compound  space group  method  result
MnPaNpO6  P21/c, #14  r²SCAN+U  Np 6d orbital occupancy per atom 1.5; occupied Np 6d band centre relative to the VBM -3.99 eV; Np 5f orbital occupancy per atom 3.5; occupied Np 5f band centre relative to the VBM -1.55 eV; O 2p orbital occupancy per atom 4.7; occupied O 2p band centre relative to the VBM -2.96 eV
PrRu2Si2  I4/mmm, #139  DFT-r2SCAN  Pr 5d orbital occupancy per atom 2.1; barycentre of the filled part of the Pr 5d band referenced to the Fermi energy -2.68 eV; Ru 4d orbital occupancy per atom 7.5; barycentre of the filled part of the Ru 4d band referenced to the Fermi energy -2.46 eV; Si 3p orbital occupancy per atom 2.7; barycentre of the filled part of the Si 3p band referenced to the Fermi energy -3.36 eV